Calculations on BaMg₂P₂ (P-3m1) (under biaxial strain of +2.4% in the (10-10) plane, other dimensions fixed) with PBE (remark: without LO-TO splitting) yield a top zone-centre optical mode of 284 cm^-1.
With PBEsol, we obtain for ordered Sc₀.₅In₀.₅N (P4/mmm) (at the lattice parameters of ScGaN₂) a mean nearest-neighbour (NN) spacing of 2.179 Å and an In-site bond length averaged over the 6 nearest neighbours of 2.185 Å.